{"formula": "Ge₂Bi₂SeTe₄", "sg": "Cm", "xc": "HSE06@PBE", "remark": "doubtful: the k-points may have missed a band edge, or a crossing of bands", "computed bandgap [eV]": 0.44}